First-principles data

[DFT-r2SCAN] Hf5Ga6 (Cmmm), in the unit cell of Ti5Ga6: mean nearest-neighbor separation = 2.564 angstrom, Hf-site bond distance averaged over the first neighbor shell = 2.911 angstrom
[DFT-r2SCAN] cubic CsPbBr3 (Pm-3m), +1% strain along [110], no Poisson relaxation: mean nearest-neighbor separation = 3.224 angstrom, minimum first-shell distance around Cs = 4.203 angstrom, longest Cs–neighbour distance in the first coordination sphere = 4.245 angstrom
[rVV10] Cu2RhBr6 (R-3), on the lattice of Cu2RhCl6: mean nearest-neighbor separation = 2.517 angstrom, Br-site bond length averaged over the 2 nearest neighbours = 2.536 angstrom
[r²SCAN+D3(BJ)] C4H8N10O8 (P-1), +3% biaxial strain in the (001) plane, other dimensions held: mean nearest-neighbor separation = 1.198 angstrom, minimum first-shell distance around H = 1.020 angstrom, longest H–neighbour distance in the first coordination sphere = 1.037 angstrom
[DFT-HSE06] BSb (P4_2/mnm), +1.2% shear deformation between [110] and [001]: mean nearest-neighbor separation = 2.242 angstrom, minimum first-shell distance around Sb = 2.239 angstrom, longest Sb–neighbour distance in the first coordination sphere = 2.292 angstrom
[DFT-r2SCAN] Ir, (110)-plane biaxial strain: +3%, cell clamped out of plane: mean nearest-neighbor separation = 2.724 angstrom, minimum first-shell distance around Ir = 2.724 angstrom, longest Ir–neighbour distance in the first coordination sphere = 2.806 angstrom
[DFT-HSE06] LaInS2 (R-3m), (0001)-plane biaxial strain: +3%, cell clamped out of plane: mean nearest-neighbor separation = 3.043 angstrom, minimum first-shell distance around S = 2.935 angstrom, longest S–neighbour distance in the first coordination sphere = 3.365 angstrom
[DFT-r2SCAN] In2Te (P63/mmc), on the lattice of In2Se: mean nearest-neighbor separation = 3.038 angstrom, Te-site bond length averaged over the 6 nearest neighbours = 3.057 angstrom
[DFT-r2SCAN] RbGeTe2 (I4/mcm), in the unit cell of RbSnTe2: mean nearest-neighbor separation = 3.047 angstrom, Ge-site bond length averaged over the 4 nearest neighbours = 2.806 angstrom
[DFT-PBEsol] FePt5 (P4/mmm), spins up-up-down: mean nearest-neighbor separation = 2.678 angstrom
[DFT-r2SCAN] GaNbO4 (C2/m), (001)-plane biaxial strain: +4.5%, cell clamped out of plane: mean nearest-neighbor separation = 1.920 angstrom, minimum first-shell distance around Nb = 1.813 angstrom, longest Nb–neighbour distance in the first coordination sphere = 2.328 angstrom
[DFT-PBEsol] MnZn (P4/mmm), spiral order, spins rotating in 120° steps: mean nearest-neighbor separation = 2.593 angstrom